## Si₂H₆ adsorption on the pristine TiN(111) slab with Ti termination, coverage 1.08 per nm², intact
vdW-DF2 results
remark: at best metastable, as a reacted form is lower in r2SCAN+rVV10
minimum H-Ti distance between adsorbate H and surface Ti: 1.82 Å